We ran r2SCAN+rVV10 on the etch step (*CH2)(*O)2SiF + H2O(g) → (*O)2SiF(OH) + *CH3 (H2O breaking the Si-C back bond; CH2 in place of one of the site's O neighbours) on OH-covered SiO₂ (101) surface (α-cristobalite model) with 4.9 (Si-O)3Si-OH groups per nm² (surface unit cell of 1.63 nm²) and found that its ZPE correction to E_a (from the adsorbed state) is -0.13 eV, its ΔZPE of the transition state relative to the separated reactants is -0.02 eV, its ZPVE correction to the adsorption energy before reaction is 0.11 eV and its zero-point vibrational energy correction to the reaction energy, separated reactants to product is 0.10 eV.

When the etch step (*Si)SiH2(OH) → *Si(OH) + SiH2(g) (SiH2 leaving) on Si(111) with one H bonded to every outermost Si atom (surface unit cell of 1.15 nm²) is calculated with r2SCAN+rVV10 (remark: the saddle covers only part of the step), the change in zero-point energy from initial state to transition state is -0.05 eV.

When the reaction BCl* → B* + Cl* (decomposition of an adsorbed fragment; the group's Cl moves to a surface Ge atom that is three or more bonds from its site) bridging neighbouring atoms of two dimers in one row (Ge and Ge) on (001)-(2×1) surface of Si with a Ge surface layer one atom thick, clean away from the reaction site (surface cell area 2.36 nm²) is calculated with r2SCAN+rVV10 (remark: the surface rearranged as it relaxed), the change in activation barrier due to zero-point energy is -0.03 eV and the zero-point energy correction to the reaction energy is -0.01 eV.